formula	space group	theory	result
SrNb2S4	No. 57	r2SCAN meta-GGA	average volume of strontium atoms by Bader partitioning 20.0 Å³; average volume of niobium atoms by Bader partitioning 13.6 Å³; average volume of sulfur atoms by Bader partitioning 25.3 Å³
CaMgAg4	No. 216	r2SCAN meta-GGA	average volume of calcium atoms by Bader partitioning 14.5 Å³; average volume of magnesium atoms by Bader partitioning 10.5 Å³; average volume of silver atoms by Bader partitioning 24.6 Å³